Simulation summary

CsScSe₂ (space group No. 166) / PBE / mean atomic volume: 30 Å3/atom
Ti₃Ta₅V₁₆ (space group No. 215) / r2SCAN / mean atomic volume: 15 Å3/atom
NdCoGa (space group No. 62) / PBE / mean atomic volume: 19 Å3/atom
Mn₂V₃O₈ (space group No. 186) / r2SCAN+U / mean atomic volume: 11 Å3/atom